Calculated properties

MgAg2, (001) film, about 10 Å thick ({0001} on the underlying hexagonal axes), with Sn for the outermost Ag by PBE -> E_vac − E_F 4.03 eV
monoclinic Cr5W2 in C2/m, (110) slab, 12.0-Å-thick slab by optB88-vdW (remark: doubtful) -> E_vac − E_F 4.67 eV